Within a mean-field microkinetic model on RPBE//rev-vdW-DF2 (worse than guessing on published processes), thermal ALD of RuAl on Al-terminated RuAl(100) from RuCl4, then AlH(CH3)2 (doses: 10 Pa for 2 s then 100 Pa for 10 s, with 5 s purges) (remark: this model missed its lab check; growth from the precursor alone may be false; growth, off the film's composition; the amount may depend on the film's assumed reach; the co-reactant alone keeps depositing its own metal) is found to have a net growth per cycle (GPC) of Al at 300 °C of 10 atoms/nm² and a net growth per cycle (GPC) of Ru at 300 °C of 3.1 atoms/nm².
Within r2SCAN meta-GGA, interstitial H in amorphous Sn-Zn-O with an Sn/Zn atomic ratio of 1/2 (charge +1, as a hydroxyl whose O is bonded to Zn at 1.98 Å, Sn at 2.15 Å, Zn at 2.29 Å, with the next O 1.74 Å from H) (remark: a learned potential made the glass; this method's wavenumbers just missed their lab check) is found to have an O-H stretching vibration wavenumber without anharmonic correction of 3277 cm⁻¹, a r(O–H) of 0.988 Å and a net Bader charge of H of 0.60 e.
the RhH(CH<sub>2</sub>CHCH<sub>2</sub>)<sub>2</sub>···BH<sub>2</sub>CH<sub>2</sub>CHCH<sub>2</sub> product complex formed by gas-phase ligand exchange between Rh(CH<sub>2</sub>CHCH<sub>2</sub>)<sub>3</sub> and BH<sub>3</sub> (singlet) was studied in ωB97M-V//ωB97X-D3(BJ) (remark: not checked against measurements), where its 298 K enthalpy referenced to the isolated reactants equals -106.6 kJ/mol.
Within HSE06 on r2SCAN geometries, an In atom (bonded to 5 O; 2.66 Å from the defect) at interstitial H (charge -1; as a hydroxyl; nearest metals Ga at 2.5 Å, Ga at 2.6 Å, Ga at 2.6 Å, In at 2.7 Å and Ga at 3.4 Å) in amorphous multicomponent oxide with In, Ga and Zn cations in a mole ratio of 1:2:1 (remark: such values missed their lab check, which had only other elements; a learned potential made the glass; metals trap two of the electrons, and in HSE06 such forms are almost never as stable as charge +1; includes a lasting rearrangement of the glass; the sign means little, as η is near 1) is found to have a ¹¹⁵In quadrupolar coupling constant C_Q of -149 MHz.
Within r2SCAN with HSE06 band edges, a Pd interstitial in hexagonal La<sub>2</sub>O<sub>3</sub> (in the growth that favours it most, with chemical potentials relative to the elements of 0 eV for Pd) (remark: a lower state may be missing; an unsure finite-size correction; not checked against measurements) is found to have a formation energy in the +4 charge state with the Fermi level at the valence band maximum of -3.62 eV.
the isolated neutral H–Zn diatomic system (lowest electronic state found, head-on collision, by centre-of-mass energy) was studied in scalar-relativistic Hartree-Fock (remark: not checked against measurements), where its distance of closest approach r<sub>0</sub> at E = 1000 eV equals 0.1608 Å and its distance of closest approach r<sub>0</sub> at E = 3000 eV equals 0.0812 Å.
Within RPBE on r2SCAN geometries, dissolved Ru in TiAl<sub>3</sub> [I4/mmm, No. 139] (rich limits set by the pure elements or spontaneous vacancies, ignoring other compounds) (remark: the same calculation in r2SCAN missed its lab check; this route is in doubt) is found to have an equilibrium E<sub>a</sub> for Al-vacancy-assisted diffusion from the ground-state site, Ti-rich of 2.50 eV and an Al-rich equilibrium activation enthalpy of diffusion via V_Al, with its most stable site as the zero of energy of 4.81 eV.
Mo replacing Ga in CuAu-ordered GaAlAs<sub>2</sub> (an ordered alloy, with the pure elements as reservoirs) was studied in HSE06 hybrid DFT (remark: a hybrid suits this metal reservoir poorly; not checked against measurements), where its midgap formation energy equals 2.84 eV, its ground-state defect charge for E<sub>F</sub> − E<sub>V</sub> = E<sub>g</sub>/2 equals 1 e, its formation energy in the +1 charge state with the Fermi level at the valence band maximum equals 1.92 eV, its formation energy in the 0 charge state with the Fermi level at the valence band maximum equals 2.91 eV and its formation energy in the -1 charge state with the Fermi level at the valence band maximum equals 4.42 eV.
the gas-phase reaction Pb(NMe2)3 → Pb(NMe2)2 + NMe2 was studied in r2SCAN-D4//PBE0-D3(BJ) (remark: not checked against measurements), where its bond dissociation enthalpy, ΔH_298 equals 75.6 kJ/mol.
the superlattice extrinsic stacking fault on (1 1 1) with displacement vector 1/3[-1 -1 2] on each of two planes in L12 Al3Lu was studied in r2SCAN + Landauer transport (remark: this method missed its lab check on pure metals' clean boundaries), where its specific resistance (resistance × area) equals 0.831 fΩ m², its 1 − T̄ (T̄ = mean electron transmission probability) equals 31.1 % and its Landauer conductance per unit area equals 0.3739 ×10¹⁵ S/m².
Within r2SCAN meta-GGA, an O atom (bonded to 2 In, 1 Ga and 1 Zn; 2.62 Å from the defect) at interstitial H (charge -1; as H on metal; nearest metals In at 1.8 Å, Zn at 2.2 Å, Zn at 2.9 Å, Zn at 2.9 Å and Ga at 3.1 Å) in amorphous multicomponent oxide with In, Ga and Zn cations in a mole ratio of 1:3:2 (remark: such values missed their lab check; a learned potential made the glass; usually not the lowest form at this charge; includes a lasting rearrangement of the glass) is found to have a ¹⁷O quadrupolar coupling constant C_Q of 3.10 MHz and a quadrupolar asymmetry of 0.82.
Au replacing Al in AlN (charge +1, 3 unpaired electrons, no free-carrier scattering, averaged over directions) was studied in HSE06 (partly with r2SCAN force constants) + T-matrix and Boltzmann transport (remark: the same calculation in r2SCAN missed its lab check on dopants that give free carriers; the defect's scattering is probably a little low; leaves out scattering by the defect's spin or reorientation; from a small supercell, whose images affect the defect strongly), where its lattice thermal conductivity at 300 K for a defect concentration of 1 × 10¹⁷ cm⁻³ equals 336 W/(m·K), its k<sub>L</sub> (300 K, defect conc. 1e18 cm⁻³) equals 317 W/(m·K), its lattice thermal conductivity κ<sub>l</sub> (300 K, 1e19 defects/cm³) equals 253 W/(m·K), its 300 K lattice thermal conductivity at a defect density of 1E20 cm-3 equals 114 W/(m·K) and its lattice part of the thermal conductivity at 300 K with 1 × 10²¹ defects per cm³ equals 26.2 W/(m·K).